RbAu2PSe4 [I222], (010) surface, 12.0 Å film / PBEsol+D3(BJ) / calculated band gap: 1.8 eV
Zr3S3Se2Te [Cm, #8], two-dimensional structure, 1 layer / HSE06+D3 / ⟨dNN⟩: 2.611 angstrom / thickness between the outermost atoms: 3.550 angstrom / unit-cell parameter a: 3.756 angstrom / unit-cell parameter b: 19.47 angstrom
(11-20) ZnMgS2 surface [P3m1, #156], 9.7 Å film / r2SCAN / E_surf: 0.5 J/m2
BaZrIr [P4/nmm], (100) surface, 11.7 Å film / r2SCAN+SOC / vacuum work function: 2.7 eV
PbZr2Sr3O9 [P-3m1, #164] / mBEEF / volume per atom: 15 Å3/atom
Mg2Cd4ZnSe7 [R3m], neutral Se vacancy (site 4 of 7), 42-atom cell, from the pure elements / r2SCAN+D4 (remark: doubtful: it includes the strain energy of another functional's geometry) / formation energy: 3.2 eV
NbW2TiSe8 [P-6m2, #187], Ta-on-W substitution, 1 in 8 / LDA (remark: doubtful: the cells may differ in a second way, such as a distortion that only some of them made, so their differences needn't come from the stated change) / mean density of states in a window of roughly ±0.4 eV centred on EF: 0.436 states/eV per atom
(110) NiCo2Rh surface [P4mm, #99], 5.4 Å film / PBEsol+DMFT / largest persistent d-electron local moment in the paramagnet: 1.583 μB / largest equal-time local magnetic moment of any d shell: 1.879 μB / quasiparticle mass enhancement: 4.072